At the PBE0-D3(BJ)/SMD//B3LYP-D4 level, OH⁻-mediated Si–N bond breaking in the SiF3-N(SiH3)2 cluster model of silicon nitride in water (microsolvated by 4 extra waters, 1 mol/L etchant, associative route) (remark: this method missed its lab check; a structure keeps a stray imaginary mode) shows a Gibbs free energy of the first intermediate (adduct) relative to the separated reactants at 25 °C of -2.5 kJ/mol.
According to r2SCAN-D4/SMD//B3LYP-D4, the aqueous cleavage of the Sn-O bond of Sn(OH)3-OIn(OH)2(H2O) (a cluster model of an oxide of In, Ga, Zn or Sn, such as IGZO or ITO) by HF with H3O⁺ (via initial addition of the incoming ligand to the metal, 1 M etchant as a preformed complex, 3 added explicit waters) (remark: this method missed its lab check; includes the metal's uptake of water; the metal may hold too few waters; forms with a further bridge, which can be much lower, were left out) has a free energy of intermediate 1 (bond not yet cleaved, new ligand other than water bound to the metal) at 25 °C with respect to the separated reactants of -186.3 kJ/mol, a ΔG(IM2) relative to isolated reactants (bond unbroken, new metal-bound group other than H₂O, T = 25 °C) of -137.3 kJ/mol, a G_rel of the 3rd TS (Sn-O bond-breaking step, T = 25 °C, zero at isolated reactants) of -132.2 kJ/mol and a Gibbs free energy of the product complex relative to the separated reactants at 25 °C of -162.4 kJ/mol.
According to r2SCAN-D4/SMD//B3LYP-D4, acidic Si–O hydrolysis (cluster: Si(OH)2F-OSi(OH)3, model for: SiO2, etchant: aq. H3O⁺) (microsolvated by 4 extra waters, 1 mol/L etchant, associative route) (remark: this method missed its lab check; a structure keeps a stray imaginary mode; probably too high, as the hydronium must stay beside the bond) has a Gibbs free energy of the first intermediate (adduct) relative to the separated reactants at 25 °C of 38.6 kJ/mol.
According to PBE0-D3(BJ)/SMD//B3LYP-D4, the aqueous cleavage of the Si-C bond of SiF3-CF3 (a cluster model of a low-k film, as made or after a plasma) by HF2⁻ (3 further explicit waters, etchant at 1 mol/L, associative path) (remark: this method missed its lab check) has a Gibbs free energy of the first intermediate (adduct) relative to the separated reactants at 25 °C of -63.9 kJ/mol, a free energy of the second transition state (Si-F bond formation with 2 hydrogen transfers) with respect to the isolated reactants at 25 °C of -51.3 kJ/mol, a G(INT2, adduct) − G(separated reactants) at 25 °C of -84.0 kJ/mol, a Gibbs energy of the third transition state relative to the separated reactants (Si-C breaks and 2 H transfers, 25 °C) of 26.6 kJ/mol and a Gibbs free energy of the product complex relative to the separated reactants at 25 °C of -187.2 kJ/mol.
According to ωB97M-V/SMD//B3LYP-D4, Ga–As bond oxidation in Ga(OH)2(H2O)-AsH2 (GaAs cluster model) by aqueous Br2 (microsolvated by 3 additional H2O, c(etchant) = 1 mol/L, oxidation in multiple steps) (remark: this method missed its lab check; includes the metal's uptake of water; the metal may hold too few waters) has a Gibbs energy of the first intermediate relative to the separated reactants, with the bond whole and no new group other than water on the metal after the oxidant has split, 25 °C of -142.7 kJ/mol.
According to ωB97M-V/SMD//B3LYP-D4, Ta–O bond cleavage in TaO(OH)2-OTaO(OH)2 (a cluster model of Ta2O5) by H2O2 in aqueous solution with the reagent's O–O bond left intact (3 extra explicit H2O, [etchant] = 1 M, incoming ligand coordinates to the metal first) (remark: this method missed its lab check; includes the metal's uptake of water; the metal may hold too few waters; forms with a further bridge, which can be much lower, were left out) has a free energy of intermediate 1 (bond not yet cleaved, new ligand other than water bound to the metal) at 25 °C with respect to the separated reactants of -88.6 kJ/mol, a ΔG(IM2) relative to isolated reactants (bond unbroken, new metal-bound group other than H₂O, T = 25 °C) of -90.4 kJ/mol and a Gibbs free energy of TS3 (2 H transfers) relative to the separated reactants at 25 °C of -50.5 kJ/mol.
At the r2SCAN-D4/SMD//B3LYP-D4 level, the aqueous cleavage of the Si-Si bond of SiH3-SiH3 (a cluster model of silicon) by NH3 (3 further explicit waters, etchant at 1 mol/L, direct path with no adduct) (remark: this method missed its lab check) shows a G(INT1) − G(separated reactants), bond-cleaved species with a new group at the center, 25 °C of 132.9 kJ/mol, a relative free energy of the bond-cleaved second intermediate bearing a new group on its center (25 °C, sum of isolated reactants set to zero) of 111.9 kJ/mol and a Gibbs free energy of TS3 (2 H transfers) relative to the separated reactants at 25 °C of 100.5 kJ/mol.
At the LC-ωPBE-D3(BJ)/SMD//B3LYP-D4 level, the aqueous cleavage of the Hf-N bond of Hf(NH2)3-NHHf(NH2)3 (a cluster model of a nitrogen-rich nitride of Hf) by F⁻ (3 extra explicit H2O, [etchant] = 1 M, incoming ligand coordinates to the metal first) (remark: this method missed its lab check; includes the metal's uptake of water; the metal may hold too few waters; forms with a further bridge, which can be much lower, were left out) shows a free energy of intermediate 1 (bond not yet cleaved, new ligand other than water bound to the metal) at 25 °C with respect to the separated reactants of -337.1 kJ/mol, a G_rel of the 2nd TS (H transfer, 25 °C, reference: reactants at infinite separation) of -311.8 kJ/mol, a ΔG(IM2) relative to isolated reactants (bond unbroken, new metal-bound group other than H₂O, T = 25 °C) of -319.2 kJ/mol and a G_rel of the 3rd TS (Hf-N bond-breaking step, T = 25 °C, zero at isolated reactants) of -279.8 kJ/mol.
At the DLPNO-CCSD(T)/CBS//B3LYP-D4 plus ωB97M-V/SMD solvation level, F⁻-induced Si–O bond scission in the SiO2 model cluster SiF3-OSiH3 in water (microsolvated by 2 extra waters, 1 mol/L etchant, associative route) (remark: this method missed its lab check) shows a Gibbs free energy of the first intermediate (adduct) relative to the separated reactants at 25 °C of -45.8 kJ/mol, a ΔG of TS2 vs. separated reactants (Si–O formation, 25 °C) of -24.8 kJ/mol, a G(INT2, adduct) − G(separated reactants) at 25 °C of -26.7 kJ/mol, a Gibbs free energy of TS3 (2 H transfers) relative to the separated reactants at 25 °C of 16.4 kJ/mol, a Gibbs free energy of the third intermediate (adduct) relative to the separated reactants at 25 °C of -5.8 kJ/mol and a TS4 Gibbs energy ΔG referenced to the separate reactants at 25 °C (Si–O bond rupture) of -8.2 kJ/mol.
According to ωB97M-V/SMD//B3LYP-D4, aqueous OH⁻ cleaving the Si-Si bond of SiF3-SiH2PH2 (phosphorus-doped Si, cluster model) (microsolvated by 3 extra waters, 1 mol/L etchant, associative route) (remark: this method missed its lab check) has a Gibbs free energy of the first intermediate (adduct) relative to the separated reactants at 25 °C of -68.8 kJ/mol, a Gibbs free energy of TS2 (Si–Si bond cleavage) relative to the separated reactants at 25 °C of -0.3 kJ/mol, a relative free energy of the bond-cleaved second intermediate bearing a new group on its center (25 °C, sum of isolated reactants set to zero) of -14.2 kJ/mol and a Gibbs free energy of the product complex relative to the separated reactants at 25 °C of -181.1 kJ/mol.
According to r2SCAN-D4/SMD//B3LYP-D4, WO3 etching by aqueous HF2⁻ plus NH4⁺ (cluster WO2(OH)-OWO2OH, W-O bond broken) (via initial addition of the incoming ligand to the metal, 1 M etchant as a preformed complex, 3 added explicit waters) (remark: this method missed its lab check; includes the metal's uptake of water; the metal may hold too few waters; forms with a further bridge, which can be much lower, were left out) has a free energy of intermediate 1 (bond not yet cleaved, new ligand other than water bound to the metal) at 25 °C with respect to the separated reactants of -80.5 kJ/mol, a G_rel of the second TS (H transfer and W–F bond formation, 25 °C, zero at the isolated reactants) of -66.4 kJ/mol, a ΔG(IM2) relative to isolated reactants (bond unbroken, new metal-bound group other than H₂O, T = 25 °C) of -110.1 kJ/mol and a Gibbs free energy of the product complex relative to the separated reactants at 25 °C of -74.9 kJ/mol.